DFT results

Formula & Space group & System & Method & Remark & E$_{form}$ [eV/atom] & measured \\
\hline
C$_2$Hf$_3$ & P6$_3$/mmc, hexagonal & - & DFT-LDA & doubtful: it includes the strain energy of another functional's geometry & -0.8 & - \\
Bi$_2$SnZn & R3m, rhombohedral & - & DFT (PBE) & - & 0.1 & - \\
Cu$_5$Ni & P$\bar{6}$m2, hexagonal & - & DFT (PBE) & - & 0.0 & - \\
AsNi & F$\bar{4}$3m, cubic & - & DFT (PBE) & - & 0.0 & AsNi (hexagonal, P63/mmc): formation enthalpy -72 kJ/mol (298 K) \\
GeNa$_2$O$_4$Zn & Pmm2, orthorhombic & - & DFT (PBEsol) & - & -1.6 & - \\
C15 Bi$_2$Cs & - & - & r2SCAN meta-GGA & - & -0.3 & - \\
Al$_2$LuO$_6$Y & P$\bar{3}$m1, trigonal & - & r2SCAN meta-GGA & - & -3.6 & - \\
Al$_6$CuNi & P$\bar{6}$m2, hexagonal & - & DFT-LDA & - & -0.1 & - \\
AlBN$_2$ & P$\bar{6}$m2, hexagonal & - & r2SCAN meta-GGA & doubtful: it includes the strain energy of another functional's geometry & -0.6 & - \\
Hf3CN2 & Cmmm & - & r2SCAN+rVV10 & doubtful: it includes the strain energy of another functional's geometry & -1.8 & - \\
Hf5N5O2 & C2/m & - & DFT-LDA & doubtful: it includes the strain energy of another functional's geometry & -2.5 & - \\
NbO$_4$Sc & Cmc2$_1$, orthorhombic & - & DFT (PBE) & - & -3.0 & - \\
Bi$_2$NbSbSe$_{14}$Y$_4$ & C2/m, monoclinic & - & SevenNet-0 (machine-learned potential) & - & -1.0 & - \\
Au$_4$BaBi$_2$ & R$\bar{3}$m, rhombohedral & - & RPBE+D3 & doubtful: it includes the strain energy of another functional's geometry & -0.2 & - \\
HgZn2STe2 & P3m1 & - & DFT (PBEsol) & - & -0.4 & - \\
Sc3InGa2N6 & C2/c & - & PET-OMAD-S (machine-learned potential) & - & -1.0 & - \\
HfTaC & R3m & - & DFT (PBE) & doubtful: it includes the strain energy of another functional's geometry & -0.6 & - \\
AgCs$_2$F$_{12}$Ni$_3$ & R$\bar{3}$m, rhombohedral & - & PBE+U & - & -2.3 & - \\
TaNbS2Se2 & - & sheet & SevenNet-0 (machine-learned potential) & - & -1.0 & - \\
Al$_3$CuGa$_2$O$_8$ & Cm, monoclinic & - & SevenNet-l3i5 (machine-learned potential) & - & -2.2 & - \\
AgBS2 & R3m & - & PET-OMat-S (machine-learned potential) & - & 0.0 & - \\
In$_6$Se$_7$ & P2$_1$/m, monoclinic & - & DFT (PBE) & - & -0.5 & - \\
ordered Sn$_{0.125}$Ge$_{0.25}$Si$_{0.625}$ & R3m, rhombohedral & - & LAK & doubtful: it includes the strain energy of another functional's geometry & 0.1 & - \\
CdTaVO6 & P-1 & - & r2SCAN meta-GGA & doubtful: it includes the strain energy of another functional's geometry & -2.5 & - \\
Ti$_3$Cu$_3$Ga$_2$B & Amm2, no. 38 & - & DFT (PBE) & doubtful: it includes the strain energy of another functional's geometry & -0.2 & - \\
Mn3CoNi4 & Cmmm & - & DFT (PBE) & doubtful & 0.0 & - \\
CNSc$_2$ & P4/mmm, tetragonal & - & r2SCAN+SOC & doubtful: it includes the strain energy of another functional's geometry & -1.2 & - \\
Mg5SnO6 & Cm & - & DFT (PBEsol) & - & -2.3 & - \\
InAg7O4 & R-3m & - & DFT (PBE) & doubtful: it includes the strain energy of another functional's geometry & -0.1 & - \\
ordered In$_{0.25}$Ga$_{0.75}$Te & P3m1, trigonal & - & PBE+D3(BJ) & - & -0.3 & - \\
Ba$_3$La$_2$S$_6$ & I4/mmm, tetragonal & - & DFT (PBEsol) & - & -2.0 & - \\
CdHgZn2S4 & P3m1 & - & r2SCAN meta-GGA & - & -0.7 & - \\